Computed values

At the r2SCAN+rVV10 level, the AlN(0001) surface precovered with 3/4 ML OH and 1/4 ML H2O atop Al, with 1.0 HF per nm² then adsorbed (1.00 nm^2 surface supercell) (remark: a rebuilt layer, which a real surface needn't reach; from a provisional projection; the polar slab has an unscreened field; the starting surface has a lower form) shows a H-N ICOHP (avg.), added H attached to 1 N of -9.53 eV and a mean hydrogen–nitrogen bond order (ICOBI) for added hydrogen bound to 1 N of 0.86.